- InNbTiHf in P4mm: GGA-PBEsol incompressibility 118 GPa
- AuNb in Cmme: MACE-MPA-0 (machine-learned potential) incompressibility 156 GPa
- MgYNS in P4/mmm: PET-OMat-S+D3(BJ) (machine-learned potential) incompressibility 109 GPa
- PtHf2Te6 in P-3m1: rVV10 incompressibility 35 GPa
- Al4PAs2Sb in P-4m2: PET-OMat-S (machine-learned potential) incompressibility 65 GPa
- Ag2ZnSiTe4 in I-42m: GGA-PBEsol incompressibility 50 GPa
- CdZn2BeS4 in P-42m: GGA-PBEsol incompressibility 78 GPa
- CrHf2N3 in Immm: GGA-PBEsol incompressibility 264 GPa